Within PET-OMat-S (machine-learned potential), Cr3Si-type Ta<sub>3</sub>Si is found to have a volume per atom of 16.9 Å3/atom. Sc<sub>4</sub>Te<sub>2</sub>Se (R-3m) was studied in PET-MAD-S 1.6 (machine-learned potential), where its Voigt–Reuss–Hill shear modulus equals 30.07 GPa, its VRH-averaged elastic modulus E equals 78.77 GPa, its elastic stiffness constant C<sub>11</sub> equals 113.4 GPa, its elastic stiffness constant C<sub>12</sub> equals 35.29 GPa, its elastic stiffness constant C<sub>13</sub> equals 55.27 GPa and its elastic stiffness constant C<sub>33</sub> equals 103.2 GPa.